{"compound": "perovskite BaTiO3 with 1 Y for Ti and 1 F for O in 8 formula units", "system": "lowest arrangement found, stress-free, space group P1, pseudocubic axes a ≤ b ≤ c, single domain at 0 K and fixed strain", "method": "r²SCAN+rVV10 with PBEsol's Born charges and ε∞", "remark": "this method missed its lab check; the cell is polar, so this may be a frozen ferroelectric's response", "static k value in the c direction": 26.1}